First-principles data

Task: estimate the revTPSS result for Pb2Pt9Ta in P-3m1, no. 164.
Answer: magnetization M 0.00 Bohr magnetons per atom

Task: estimate the r²SCAN+rVV10 result for Sr2LiAsSe(10-12) surface in P6_3/mmc, no. 194.
Answer: surface energy γ 0.86 J/m²

Q: What does DFT-PBEsol give for the (21-1) surface of Zr4Ni3Ge in Pm (no spin)?
A: The surface energy γ is 1.74 J/m².

Task: estimate the r²SCAN+rVV10 result for PbBiO5I in Aem2, no. 39.
Answer: enthalpy of formation -0.85 eV atom⁻¹

Q: What does DFT-r2SCAN give for V2S in P4/nmm, no. 129?
A: The enthalpy of formation is -0.72 eV atom⁻¹.

Q: What does DFT-r2SCAN give for Mg10Al6B in P-3m1?
A: The mass per unit volume is 2.14 g/cm3, the energy relative to competing phases is 141 meV/atom, the cohesion energy is 2.53 eV atom⁻¹ and the total density of states (TDOS) at E_F is 0.40 per eV per atom.

Q: What does derived from HSE06, and from the study of doping limits (r²SCAN+rVV10, against HSE06's band edges) give for Ge3Te2Se in P-3m1, no. 164?
A: The width of the Fermi-level window between the doping limits is 0.70 eV.

Q: What does DFT-r2SCAN give for TaWN in P4/nmm?
A: The enthalpy of formation is -0.83 eV atom⁻¹.

Q: What does DFT-r2SCAN give for Ti3TaOs5Ge in P21/m?
A: The magnetization M is 0.00 Bohr magnetons per atom.

Task: estimate the DFT-r2SCAN result for ordered Mg0.5Hg0.5Se0.5S0.5 in R3m, no. 160.
Answer: mean atomic volume 26.0 Å³ per atom

Q: What does DFT-r2SCAN give for CuAl2-type iron digermanide(101) surface (slab: large)?
A: The E_ad of C using r²SCAN is 3.48 eV, the E_ad of O using r²SCAN is 0.41 eV and the r²SCAN adsorption energy difference ΔE_C* − ΔE_O* is 3.06 eV.

Q: What does DFT-r2SCAN give for ordered Mg1.5Zn0.5Pt in Fd-3m, no. 227 (non-spin-polarized)?
A: The mass per unit volume is 8.54 g/cm3, the cohesion energy is 3.70 eV atom⁻¹ and the total density of states (TDOS) at E_F is 0.314 per eV per atom.

Q: What does DFT-r2SCAN give for the (0001) surface of AgTaTeO6 in P312 (remark: may be polar)?
A: The surface energy γ is 0.60 J/m².

Task: estimate the DFT-r2SCAN result for Yb5P3O13H in P6_3, no. 173.
Answer: enthalpy of formation -2.94 eV atom⁻¹

Task: estimate the PBEsol, with faces that a learned potential relaxed and DFT didn't result for BiY3O6 in Ia-3, no. 206.
Answer: formation energy of a 5 nm nanoparticle from MLIP-relaxed slabs (no DFT relaxation) -2.913 eV atom⁻¹

Q: What does DFT-r2SCAN give for the (001) surface of Mn2CoSn3 in Cmmm?
A: The WF is 4.58 eV.

Task: estimate the r²SCAN, for its lowest face result for PtRe2W6C7 in P-6m2, no. 187.
Answer: surface energy 2.59 J/m² and workfunction ϕ 5.11 eV

Q: What does DFT-r2SCAN give for NaCuSe in P4/nmm?
A: The electronic part of the relative permittivity at the r²SCAN level is 7.17.

Task: estimate the r²SCAN+rVV10 result for Ni2MnBa2 in P-3m1, no. 164.
Answer: exfoliation energy per unit area 38.3 meV Å⁻² and exfoliation energy without dispersion correction 29.0 meV Å⁻²

Q: What does DFT-r2SCAN give for AuBe5-type Cu5Zr(111) surface (remark: on the second side of (111), nearest to Cu)?
A: The r2SCAN dissociative adsorption energy of CH4 (adjacent fragments) is -0.43 eV.

Q: What does the study of adsorption in HSE06+D4 (starting from r²SCAN+rVV10's structures) give for AlLa3Br3(100) surface in Pm-3m, no. 221?
A: The adsorption energy ΔE_H calculated with HSE06+D4 is -0.46 eV.

Q: What does DFT-r2SCAN give for K2Ge2SiO7 in P21?
A: The B_0 is 63 GPa.

Q: What does r²SCAN+rVV10 give for Ga5As3S3(110) surface in Pna2_1, no. 33 (remark: perhaps lowered by a distortion)?
A: The surface energy γ is 0.64 J/m².

Task: estimate the the study of adsorption in HSE06+D4 (starting from r²SCAN's structures) result for Pd16Se7(110) surface in I-43m, no. 217.
Answer: adsorption energy ΔE_C calculated with HSE06+D4 2.99 eV

Task: estimate the derived from HSE06, and from the study of doping limits (r²SCAN, against HSE06's band edges) result for HgZn2S3 in Fdd2.
Answer: width of the Fermi-level window between the doping limits 2.09 eV

Q: What does r²SCAN+rVV10 give for HfTi3C4 in Pm-3m?
A: The mass per unit volume is 7.16 g/cm3, the energy relative to competing phases is 54 meV/atom, the cohesion energy is 7.52 eV atom⁻¹ and the total density of states (TDOS) at E_F is 0.11 per eV per atom.

Task: estimate the DFT-r2SCAN result for Fe2MnB(121) surface in Pnma, no. 62.
Answer: WF 4.40 eV

Task: estimate the DFT-r2SCAN result for Ga4Pt3Ge3 in Im-3m, no. 229.
Answer: mean atomic volume 17.4 Å³ per atom

Task: estimate the r²SCAN, against HSE06's band edges result for Ge on As's site in GaAl3As4 in P63mc.
Answer: acceptor energy level E_A measured from the top of the valence band 0.18 eV, energy separation between the deepest defect level and the nearest band edge 0.18 eV, photon energy at the acceptor emission maximum 1.55 eV and classical capture barrier 5.35 eV

Q: What does DFT-r2SCAN give for CuTi27C26 in Fm-3m, no. 225 (non-spin-polarized)?
A: The enthalpy of formation is -0.91 eV atom⁻¹.

Q: What does DFT-r2SCAN give for SnRh2Sc3Cs in I4/mmm, no. 139?
A: The magnetization M is 0.00 Bohr magnetons per atom.

Task: estimate the DFT-r2SCAN result for Ho3ScS6 in Ia-3.
Answer: modulus of elasticity in shear 31 GPa and modulus of elasticity 82 GPa